According to WC, Ca2MgPAs in Cmc2_1 (+2.4% biaxial strain in the (010) plane) has a strain energy per atom of 8.224 meV atom⁻¹ and a ⟨σ∥⟩ (tension positive) of 2.203 GPa.
According to GAM, B3N2P in I-4m2 (-0.75% biaxial strain in the (110) plane) has a strain energy per atom of 1.935 meV atom⁻¹ and a ⟨σ∥⟩ (tension positive) of -4.870 GPa.
According to PET-OMAD-S (machine-learned potential), GeSi2 in I-4m2 (-1.2% uniaxial strain along [001]) has a strain energy per atom of 0.830 meV atom⁻¹ and a uniaxial stress (tension positive) of -1.053 GPa.
At the PET-OMat-S (machine-learned potential) level, V2Ni in Fmmm (+2% biaxial strain in the (010) plane) shows a strain energy per atom of 7.725 meV atom⁻¹ and a ⟨σ∥⟩ (tension positive) of 4.590 GPa.
At the vdW-DF3-opt1 level, Cs3NaMoWO8 in P3m1 (-0.5% biaxial strain in the (0001) plane) shows a strain energy per atom of 0.416 meV atom⁻¹ and a ⟨σ∥⟩ (tension positive) of -0.364 GPa.
At the MACE-MPA-0 (machine-learned potential) level, MgAl2O4 in Cmcm (+0.5% uniaxial strain along [001]) shows a strain energy per atom of 0.232 meV atom⁻¹ and a uniaxial stress (tension positive) of 1.692 GPa.
At the DFT-PBEsol level, Al4N3P in Cm (+1.5% shear strain between [010] and [100]) shows a strain energy per atom of 0.732 meV atom⁻¹ and a shear stress component of 1.240 GPa.
According to MACE-MPA-0 (machine-learned potential), diamond (C) (+2.4% uniaxial strain along [111]) has a strain energy per atom of 10.13 meV atom⁻¹ and a uniaxial stress (tension positive) of 23.29 GPa.
According to DFT-PBEsol, CaIrO3-type MgGeO3 (+0.5% biaxial strain in the (100) plane) has a strain energy per atom of 0.623 meV atom⁻¹ and a ⟨σ∥⟩ (tension positive) of 2.153 GPa.
According to hybrid DFT (HSE06), InGa3PSb3 in P3m1 (-2% uniaxial strain along [1-100]) has a strain energy per atom of 2.812 meV atom⁻¹ and a uniaxial stress (tension positive) of -1.650 GPa.
At the r2SCAN+D4 level, moissanite-6H (SiC) (-1% biaxial strain in the (10-10) plane) shows a strain energy per atom of 3.792 meV atom⁻¹ and a ⟨σ∥⟩ (tension positive) of -6.014 GPa.
At the DFT-PBEsol level, La3LuO6 in P3m1 (+2.4% uniaxial strain along [0001]) shows a strain energy per atom of 2.702 meV atom⁻¹ and a uniaxial stress (tension positive) of 2.417 GPa.